## amorphous SiO₂ (1.4 free OH nm⁻²), one impact of a neutral 25 eV Ne atom, incident along the normal, aimed at a point 0.1 Å from the highest Si atom, on a line that passes 1.28 Å from O at the top and 1.96 Å from H 0.1 Å above the top, slab at 0 K, depths below the host's highest atom, negative above it
r²SCAN molecular dynamics results
remark: the total energy wasn't well conserved; one trajectory, not a mean; a learned potential made the glass
kinetic energy of the slab (at 30.1 fs): 10.99 eV
kinetic energy of the slab (at 37.6 fs): 9.92 eV
kinetic energy of the slab (at 45.1 fs): 7.44 eV
kinetic energy of the slab (at 85.6 fs): 7.29 eV
kinetic energy of the slab (at 247.2 fs): 7.50 eV

## pristine molybdenum (110) surface, one impact of a neutral 50 eV Ar atom, incident angle 75° (0° = normal), undeflected path 1.83 Å from one Mo and 1.43 Å from a second, both in the top layer, sample at 0 K, depths referenced to the topmost host atom, negative outward
r²SCAN molecular dynamics results
remark: one trajectory, not a mean
kinetic energy of the slab (at 26 fs): 0.00 eV
kinetic energy of the slab (at 30.2 fs): 0.00 eV
kinetic energy of the slab (at 63.9 fs): 0.09 eV
kinetic energy of the slab (at 76.9 fs): 0.48 eV
kinetic energy of the slab (at 89.9 fs): 0.84 eV
kinetic energy of the slab (at 119.9 fs): 0.45 eV

## reconstructed amorphous Al₂O₃ with F, one impact of a neutral 25 eV Ar atom, normal incidence, impact parameters 1.32 Å to F (0.7 Å above the surface) and 1.45 Å to Al (0.5 Å below), slab at 0 K, depth measured from the topmost host atom, positive inward
r²SCAN molecular dynamics results
remark: one trajectory, not a mean; a learned potential made the glass
kinetic energy of the slab (at 1.2 fs): 0.00 eV
kinetic energy of the slab (at 7.1 fs): 0.00 eV
kinetic energy of the slab (at 13 fs): 0.04 eV
kinetic energy of the slab (at 19 fs): 0.93 eV
kinetic energy of the slab (at 25.5 fs): 4.48 eV
kinetic energy of the slab (at 32.5 fs): 6.14 eV

## pristine tungsten (100) surface, one impact of a neutral 25 eV He atom, normal incidence, impact parameters 1.86 and 1.91 Å to two top-layer W atoms, slab at 0 K, depth measured from the topmost host atom, positive inward
r²SCAN molecular dynamics results
remark: one trajectory, not a mean
kinetic energy of the slab (at 276.2 fs): 6.77 eV